Mn substitution for Si at the Σ11 (113)[1-10] symmetric tilt GB in fluorite NiSi2, A = 0.72 nm² per solute
functional: RPBE
remark: not checked against measurements
segregation energy at the most stable site, relative to a substitutional site in bulk NiSi2 (negative = favorable segregation): -0.51 eV